First-principles data

When the gas-phase dissociation GaMe2(SH) → GaMe(SH) + CH3 is calculated with PBE0-D3(BJ)//ωB97X-D3(BJ) (remark: not checked against measurements), the bond dissociation energy at 0 K is 3.09 eV. We ran RPBE//rev-vdW-DF2 on the reaction Ru(EtCp)2(g) + 3/2 SiH3Cl(g) → RuSi(s) + 2 cyclo[C(CHCH3)CHCHCHCH](g) + 1/2 SiHCl3(g) + 3 H2(g) (remark: this method missed its lab check, putting depositions too far uphill) and found that its ΔE_elec of reaction is 0.81 eV, its free energy of reaction, ΔGr, at 200 °C and a partial pressure of 1 bar for each gas is -1.59 eV, its free energy of reaction, ΔGr, at 300 °C and a partial pressure of 1 bar for each gas is -2.01 eV and its free energy of reaction, ΔGr, at 400 °C and a partial pressure of 1 bar for each gas is -2.44 eV. We ran CCSD(T) with measured sublimation enthalpies on the reaction Mo(CH2CHCH2)Cp(CO)2(g) + 5 NH3(g) → Mo(s) + CH2CCH2(g) + 5 HCN(g) + 2 CO(g) + 8 H2(g) and found that its reaction enthalpy at 298 K is 10.26 eV. When the reaction Al(OCH3)3* → Al vacancy + Al(OCH3)3(g) at a top Al atom (originally bonded to 4 F and 2 O) on AlOF in amorphous form (on a reconstructed surface, cell area 1.39 nm²) is calculated with rev-vdW-DF2//r2SCAN+rVV10 (remark: not checked against measurements; one site of one small amorphous model), the etch product desorption energy is 5.81 eV.